DFT results

formula & symmetry & method & remark & electron effective mass in the heaviest direction [m_e] \\
\hline
NaBi$_5$Ta$_4$O$_{18}$ & Cm & r2SCAN+rVV10 & or more & 50 \\
Rb$_2$Mo(O$_2$)$_4$ & P2$_1$/c & r2SCAN+rVV10 & or more & 50 \\
Ruddlesden–Popper Sr$_4$Ti$_3$O$_{10}$ & - & r2SCAN & or more & 50 \\
NaInW$_2$O$_8$ & P2/c & r2SCAN+rVV10 & or more & 50 \\